SrThO3 (Pnma): theory against experiment

### Density
| source | value | notes |
|---|---|---|
| r2SCAN | 7.19 g/cm³ | calculated |
| expt. | 7.07 g/cm³ | orthorhombic perovskite, theoretical density |